First-principles data

spinel MnFe2O4 (space group Fd-3m), start: HSE06 by spin-polarised G0W0 from HSE06 => margin from the conduction edge up to the lowest empty d level by G0W0 from HSE06 0.00 eV
orthorhombic CuLi3O4 (space group Cmcm) by DFT-PBE => formation energy -1.23 eV per atom